According to r²SCAN+rVV10, Al3AsS3 in Pc has a shear modulus of 29 GPa and an elastic modulus (E) of 74 GPa.